First-principles data

CSeSi$_2$Te$_5$ in No. 156, at 4 gigapascals by DFT-LDA (remark: doubtful: the cell's symmetry or starting geometry may have kept it from a lower structure) → density of states N(E) averaged over approximately E$_F$ ± 0.2 eV 0.535 states/eV per atom
N$_7$Nb$_5$Ta$_2$ in No. 12 by DFT (PBEsol) → density of states N(E) averaged over approximately E$_F$ ± 0.4 eV 0.384 states/eV per atom
Ag$_2$TaW in No. 44 by r2SCAN meta-GGA → density of states N(E) averaged over approximately E$_F$ ± 0.2 eV 0.879 states/eV per atom, mean magnitude of the group velocity on the Fermi surface 2.850 10⁵ m/s
ordered Zn$_{0.5}$Hg$_{0.5}$I$_2$ in No. 115, -1.2% (001) biaxial strain by PET-OMat-S+D3(BJ) (machine-learned potential) → strain energy 0.939 meV/atom, average in-plane stress (tensile positive) -0.336 GPa